DFT results

According to r²SCAN+rVV10, an orthorhombic (Pca2_1) Hf$_{0.5}$Zr$_{0.5}$O$_2$(001) ferroelectric capacitor with Ti-terminated TiN(111) electrodes at zero bias (8 cation planes thick, ordered alloy, rock-salt TiN strained to fit the film, abrupt single-domain model, polarization counted from cubic fluorite, with 1 O removed for each outermost cation at its top interface, polarized toward the top interface) (remark: not checked against measurements; an energy is sensitive to spin; the reference film became distorted at an interface; includes any change in the interface's reconstruction) has an energy relative to the stoichiometric interface (O$_2$ reference at 0 K, uncorrected) of 5.72 eV per O removed.

According to PBEsol with a finer k-mesh on r²SCAN+rVV10 geometries, a shorted capacitor of polar (Pca21) Hf0.5Zr0.5O2 (001) between Mo(110) electrodes (8 cation planes thick, ordered alloy, bcc Mo strained to fit the film, abrupt single-domain model, polarization counted from cubic fluorite, with 1/2 O removed for each outermost cation at its top interface, polarized toward the top interface) (remark: not checked against measurements; includes any change in the interface's reconstruction) has an energy relative to the stoichiometric interface (O$_2$ reference at 0 K, uncorrected) of 4.48 eV per O removed.